Computed values

DFT (PBEsol) predicts that interstitial H in β-Si3N4 in P63/m (charge -1) (remark: its small supercell probably lowers the symmetry) has an interatomic distance r(H–N) to the 6th closest N atom of 2.29 angstrom and a H–N stretching force constant for the 6th nearest N atom of 1.1 eV/Å².

DFT (PBEsol) predicts that the H_N defect in c-boron nitride (charge state -2, H relaxed off-center, resembling an interstitial–vacancy pair) (remark: from a small supercell, whose images affect the defect strongly) has a shortest H–N distance among the neighbors of H and of its initial site of 1.06 angstrom, a length of each of the 2nd through 3rd shortest H–N contacts, counting neighbors of H and of its unrelaxed position of 1.90 angstrom, a shortest H–B distance among the neighbors of H and of its initial site of 1.99 angstrom, a 2nd shortest H–B distance, counting neighbors of H and of its unrelaxed position of 2.04 angstrom, a H···B contact distance for the 3rd to 4th closest of the B atoms adjacent to H or to its site before relaxation of 2.69 angstrom and a H–B distance (5th nearest B among the neighbors of H and of its original site) of 3.14 angstrom.